Calculated properties

When (001)-oriented polar orthorhombic Hf0.5Zr0.5O2 (space group Pca2_1) between short-circuited (110)-oriented tungsten electrodes (8 cation planes thick, ordered alloy, bcc W strained to fit the film, abrupt single-domain model, polarization counted from cubic fluorite, with 1/2 O removed and 1/2 N added for each outermost cation at its top interface) is calculated with TASK on r2SCAN+rVV10 geometries (remark: not checked against measurements), the difference in electron barrier height averaged over both contacts (upward minus downward polarisation) is -0.46 eV.